- Hf5C4N (Immm), isolated Te impurity: r²SCAN (remark: it replaces N) solution energy E_sol at solute saturation 5.51 eV, volume change 23.7 Å³ per solute atom
- Ga3Zr2 (Fdd2), isolated Mn impurity: r²SCAN (remark: it replaces Ga) solution energy E_sol at solute saturation 0.30 eV, volume change 0.9 Å³ per solute atom, solute magnetic moment 3.5 Bohr magnetons
- Cu3Ti-type SnCu3, isolated S impurity: r²SCAN (remark: it replaces Sn) solution energy E_sol at solute saturation 1.64 eV, volume change -3.0 Å³ per solute atom
- TaTiC2 (P4/mmm), isolated Au impurity: r²SCAN (remark: it replaces C) solution energy E_sol at solute saturation 3.67 eV, volume change 15.4 Å³ per solute atom
- Ir2Bi2O7 (Fd-3m), isolated Al impurity: r²SCAN (remark: it replaces Bi) solution energy E_sol at solute saturation 0.32 eV, volume change -6.4 Å³ per solute atom
- PtGe2 (Pnnm), isolated Zr impurity: r²SCAN (remark: it replaces Ge) solution energy E_sol at solute saturation 2.15 eV, volume change 5.9 Å³ per solute atom
- full-Heusler Pd2MgSb, isolated Pt impurity: r²SCAN (remark: it replaces Pd) solution energy E_sol at solute saturation 0.51 eV, volume change 0.7 Å³ per solute atom
- Rh6ScP4 (P-6), isolated Pd impurity: r²SCAN (remark: it replaces Rh) solution energy E_sol at solute saturation 0.21 eV, volume change 1.5 Å³ per solute atom
- Eu3InO (Pm-3m), dilute Cu solute: r²SCAN+rVV10 (remark: it replaces In) solution energy E_sol at solute saturation 0.40 eV, volume change -6.6 Å³ per solute atom, solute magnetic moment 0.2 Bohr magnetons
- rock-salt ScSe, isolated Rh impurity: r²SCAN (remark: it replaces Se) solution energy E_sol at solute saturation 0.14 eV, volume change 4.8 Å³ per solute atom
- Ni2YGe2 (I4/mmm), isolated Ga impurity: r²SCAN (remark: it replaces Ge) solution energy E_sol at solute saturation 0.29 eV, volume change 0.2 Å³ per solute atom
- RhTe (P63/mmc), isolated Ga impurity: r²SCAN (remark: it replaces Te) solution energy E_sol at solute saturation 0.23 eV, volume change -8.5 Å³ per solute atom
- Pt2Ca (P63/mmc), isolated Ga impurity: r²SCAN (remark: it replaces Pt) solution energy E_sol at solute saturation 0.24 eV, volume change -0.3 Å³ per solute atom
- B2 FeCo (Pm-3m), dilute V solute: r²SCAN (remark: it replaces Fe) solution energy E_sol at solute saturation 0.26 eV, volume change 0.6 Å³ per solute atom
- B1 HfN, isolated Se impurity: r²SCAN (remark: it replaces N) solution energy E_sol at solute saturation 4.10 eV, volume change 15.6 Å³ per solute atom
- L12 FeNi3 (Pm-3m), dilute Co solute: r²SCAN (remark: it replaces Ni) solution energy E_sol at solute saturation 0.05 eV, volume change 0.1 Å³ per solute atom, solute magnetic moment 1.9 Bohr magnetons
- V2AlC MAX phase (P63/mmc), dilute N solute on C's site: r²SCAN solution energy E_sol at solute saturation 0.02 eV, volume change -1.6 Å³ per solute atom
- orthorhombic RuSrO3, isolated Cr impurity: r²SCAN (remark: it replaces Ru) solution energy E_sol at solute saturation 0.13 eV, volume change -3.6 Å³ per solute atom, solute magnetic moment -2.2 Bohr magnetons
- Zn2Ca (P63/mmc), isolated Mn impurity: r²SCAN (remark: it replaces Zn) solution energy E_sol at solute saturation 0.17 eV, volume change 3.1 Å³ per solute atom, solute magnetic moment 4.0 Bohr magnetons
- FeCo3 (Fm-3m), dilute Mo solute: r²SCAN (remark: it replaces Fe) solution energy E_sol at solute saturation 1.04 eV, volume change 3.5 Å³ per solute atom
- stannite-type SnHgCu2Se4, dilute C dopant on a Se site (C_Se): r²SCAN solution energy E_sol at solute saturation 3.61 eV, volume change -24.6 Å³ per solute atom
- W2C (P-31m), isolated Co impurity: r²SCAN (remark: it replaces W) solution energy E_sol at solute saturation 0.78 eV, volume change -3.0 Å³ per solute atom, solute magnetic moment 1.4 Bohr magnetons
- fluorite-type CoSi2, isolated Bi impurity: r²SCAN (remark: it replaces Si) solution energy E_sol at solute saturation 3.19 eV, volume change 14.6 Å³ per solute atom
- SrPd2Sb2 (P4/nmm), dilute Te solute: r²SCAN (remark: it replaces Sb) solution energy E_sol at solute saturation 0.99 eV, volume change 4.9 Å³ per solute atom
- Ti3O (P-31c), dilute Sc dopant on a Ti site (Sc_Ti): r²SCAN solution energy E_sol at solute saturation 0.86 eV, volume change 4.4 Å³ per solute atom
- MoYC2 (Pnma), isolated Ni impurity: r²SCAN (remark: it replaces C) solution energy E_sol at solute saturation 1.62 eV, volume change 7.6 Å³ per solute atom
- Mn5SiB2 (I4/mcm), isolated Al impurity: r²SCAN (remark: it replaces Si) solution energy E_sol at solute saturation 0.85 eV, volume change 3.9 Å³ per solute atom, solute magnetic moment -0.1 Bohr magnetons
- Pt3NiSi4 (P21/m), isolated Ir impurity: r²SCAN (remark: it replaces Ni) solution energy E_sol at solute saturation -0.08 eV, volume change 3.7 Å³ per solute atom
- Ti2AlO (P63/mmc), dilute Bi solute: r²SCAN (remark: it replaces Al) solution energy E_sol at solute saturation 0.80 eV, volume change 7.2 Å³ per solute atom
- SnRhSm (P-62m), isolated Si impurity: r²SCAN (remark: it replaces Sn) solution energy E_sol at solute saturation 0.61 eV, volume change -8.6 Å³ per solute atom
- RuMg7Y3 (P63/mmc), isolated Mn impurity: r²SCAN (remark: it replaces Mg) solution energy E_sol at solute saturation 0.36 eV, volume change -6.4 Å³ per solute atom, solute magnetic moment 4.3 Bohr magnetons
- Ir3Si (I4/mcm), isolated Co impurity: r²SCAN (remark: it replaces Ir) solution energy E_sol at solute saturation 0.26 eV, volume change -1.9 Å³ per solute atom, solute magnetic moment 1.8 Bohr magnetons